Computed values

According to RPBE on rescaled r²SCAN geometries, brittle cleavage along a (100) sheet of As solutes occupying Mo lattice sites in molybdenum [Im-3m] (Γ_As = 2.52 nm⁻² (1 per 4 primitive 2D cells), cell charge q = 0, cleaved between atomic planes spaced by 1.58 Å) (remark: not checked against measurements; may be of another magnetic state) has a W_sep(with As) − W_sep(pure) per As atom for rigid cleavage of -2.56 eV, a critical stress σc for rigid cleavage, estimated at the r²SCAN peak-stress opening of 32.7 GPa and a relative shift of the maximum traction from the pure-crystal value, estimated at the opening of maximum traction in r2SCAN of -12.0 %.